HLE16 gives ordered Al1.5Ga2.5C3 in Pm an orientationally averaged effective hole mass (harmonic average) of 0.509 mₑ and a median energy of optical transitions of 5.379 eV.
DFT (PBEsol) gives Na3KOBr2 in Immm (remark: doubtful) an orientationally averaged effective hole mass (harmonic average) of 1.400 mₑ.